Simulation summary

Formula, Case, Method, Remark, ΔE_B(Hf 4f7/2) relative to the substrate line [eV]
pristine (-111) facet of m-HfO2, "surface Hf atom (bonded to 6 O, and to O and C of the adsorbate; 0.9 Å below the adsorbate-free surface's top heavy atom) beside intact adsorbed CO2, surface coverage 0.76 nm⁻²", HSE06 ΔSCF on r2SCAN+rVV10 geometries, "its lab check passed, but had no case like this; less sure for a transition metal in a compound", 0.34